First-principles data

Formula & Symmetry & Functional & Lowest optical phonon at the zone centre (negative if imaginary) [cm⁻¹] & Mean electronic relative permittivity & Long-wavelength refractive index (mean over directions) \\
\hline
BaAg$_2$SiS$_3$Se & P1, no. 1 & r2SCAN & 38.66 & 5.816 & 2.412 \\